## low quartz (silica), Al at the Si position next to Sn at the Si position, total spin moment of 0 μB in the -1 charge state and 1 μB in the -2 charge state
DFT-r2SCAN results
remark: the same atoms are lower as another defect; the pair isn't bound at some charges; such energies were too low in their lab check
vertical optical ionization energy, electron to the conduction band, initial charge state -2: 2.24 eV
vertical optical emission energy, defect to valence band, charge -2 before capture: 4.37 eV

## one Sc atom on unsupported monolayer h-BN with a hole formed by removing one N and its three neighbours, its 6 rim atoms replaced with O
r²SCAN+rVV10 results
remark: this method missed its lab check
adsorption energy at the most stable site, relative to the isolated atom (positive = bound): 1.59 eV
ETS − E_free atom for penetration through the sheet: -1.35 eV
adsorption energy at the most stable site relative to bulk Sc, negative if more stable than the bulk: 2.61 eV
transition-state energy for passing through the sheet, relative to bulk Sc: 2.85 eV
most favorable site energy, adatom on the perfect sheet as reference: -0.94 eV
energy change from an adatom on the pristine sheet to the transition state for crossing the sheet: -0.70 eV

## cubic diamond (carbon), substitutional Sn impurity next to interstitial C, charge +1, Cs symmetry, local vibrational mode: the highest of 4 found about its light atoms
PBEsol at r²SCAN's lattice results
remark: the defect has a further local mode, which wasn't calculated
harmonic vibrational frequency: 1905 cm^-1

## beta-gallium(III) oxide, Al at the Ga position next to Ca at the Ga position, charge +1, spin 1, on the Ga site with 6 O at a mean 2.00 Å and the Ga site with 6 O at a mean 2.00 Å, about C1 symmetry, nucleus: Al with 6 O at 1.88 to 1.96 Å, part of the defect, 5.24 Å from the atom with the most spin
DD-PBE0 on HSE06 geometries results
remark: the isotropic part lacks core polarization
²⁷Al isotropic hyperfine coupling constant: -8.32 MHz
²⁷Al dipolar hyperfine coupling b (A∥ = a_iso + 2b): 0.64 MHz